When NbTa in R-3m, #166 is calculated with DFT (PBEsol), the electronic density of states near the Fermi level (within about 0.4 eV) is 1.308 states/eV per atom.
We ran PBE+D3(BJ) on BaMg2Zn2Si3 in P-4m2 and found that its electronic density of states near the Fermi level (within about 0.4 eV) is 0.176 states/eV per atom.